First-principles data

Formula & Symmetry & Case & Method & Result \\
\hline
trigonal BaO$_{8}$Si$_{2}$Sr$_{2}$Zn & P$\bar{3}$m1 & - & HSE06 & crystallographic density D$_{x}$ 5.041 g/cm³; mean NN distance 1.849 angstrom; a 5.518 angstrom; c 7.021 angstrom; average of the 6 shortest interatomic distances from the Zn site 2.106 angstrom \\
orthorhombic PbSnTi$_{6}$ & Amm2 & - & r²SCAN & crystallographic density D$_{x}$ 7.036 g/cm³; mean NN distance 2.822 angstrom; a 4.761 angstrom; b lattice parameter 5.765 angstrom; c 10.54 angstrom; mean bond length at the Sn site for 12-fold coordination 2.956 angstrom \\
Ca2Al3InO8 & Pm & - & r²SCAN & crystallographic density D$_{x}$ 4.261 g/cm³; mean NN distance 1.987 angstrom; a 5.773 angstrom; b lattice parameter 3.848 angstrom; c 7.241 angstrom; ∠(a, c) of the conventional cell 101.9 ° \\
Sc4PS3 & Pm-3m & - & r²SCAN & crystallographic density D$_{x}$ 3.537 g/cm³; mean NN distance 2.621 angstrom; a 5.243 angstrom; mean bond length at the S site for 6-fold coordination 2.621 angstrom; mean bond length at the P site for 6-fold coordination 2.621 angstrom \\
monoclinic Re$_{2}$S$_{3}$Te & Pm & - & r2SCAN+D3(BJ) & crystallographic density D$_{x}$ 8.324 g/cm³; mean NN distance 2.426 angstrom; a 5.914 angstrom; b lattice parameter 3.110 angstrom; c 6.652 angstrom; ∠(a, c) of the conventional cell 103.6 ° \\
cubic La$_{6}$LuO$_{2}$Sc & Fm$\bar{3}$m & -1% biaxial strain in the (001) plane & r²SCAN & crystallographic density D$_{x}$ 6.685 g/cm³; mean NN distance 2.768 angstrom; d$_{min}$(Lu–first shell) 3.602 angstrom; longest Lu–neighbour distance in the first coordination sphere 3.638 angstrom; relative change in the (001) interplanar spacing 0.917 % \\
GaAl2B2N5 & Imm2 & - & r²SCAN & crystallographic density D$_{x}$ 4.143 g/cm³; mean NN distance 1.756 angstrom; a 2.859 angstrom; b lattice parameter 2.865 angstrom; c 21.07 angstrom; average of the 4 shortest interatomic distances from the N site 1.782 angstrom \\
hexagonal AlB$_{8}$TaTi$_{2}$ & P6/mmm & - & r²SCAN & crystallographic density D$_{x}$ 6.224 g/cm³; mean NN distance 1.956 angstrom; a 3.026 angstrom; c 13.13 angstrom; average of the 12 shortest interatomic distances from the Ti site 2.389 angstrom \\